(101) surface of α-cristobalite SiO2 with 4.9 Q³ silanols/nm², band of the umbrella of CH3 bonded to N (mixed with the antisymmetric deformation of CH3 bonded to N; 6 modes per cell) at the reacting site after the step B-O-H* + Hf(NMe2)4 → B-O-Hf(NMe2)3* + HNMe2 (earlier: BCl3 binds at O-H and loses Cl as HCl, then H2O replaces the grafted group's Cl with OH, releasing HCl (twice)), 1.6 nm² cell | r2SCAN+rVV10 (remark: such values missed their lab check in r2SCAN+rVV10; the product may have lower forms) | lower end of the band's harmonic frequency range: 1420 cm-1 | ω_harm (highest mode of the band): 1456 cm-1